DFT results

We ran ωB97M-V//r2SCAN+rVV10 on ZnMe2 adsorbed on bare Si(100), with buckled dimers (p(2×2)) (coverage 0.85 per nm², reacted: split into ZnCH3 (on Si) and CH3 (on Si), 1 Zn-C bond opened) (remark: the same calculation in r2SCAN+rVV10 missed its lab check) and found that its reactive adsorption energy E_ads vs. gas-phase adsorbate (more negative = stronger binding) is -2.92 eV.